Ga dangling bond (two As and one O neighbours) near the interface of Al2O3 on Ga-terminated GaAs(001), 0.8 Å into the GaAs from interface 1, the upper cation-terminated (001) face of GaAs against Al2O3, total charge 0, reaction: Ga-H + H′2 → Ga-H′ + HH′ / DFT (r2SCAN) (remark: one path at one site in one model; a doubtful saddle; no saddle lies above both ends; not checked against measurements) / energy of the transition state relative to the neutral passivated site alone and H2 in the gas 1.67 eV
the reaction Ti(HN(CH3)2)(NH)* → Ti(NH)* + HN(CH3)2* on N/Ti-terminated TiN(100) / optB88-vdW//rev-vdW-DF2 (remark: the same calculation in rev-vdW-DF2 missed its lab check) / activation barrier from the adsorbed reactant 0.94 eV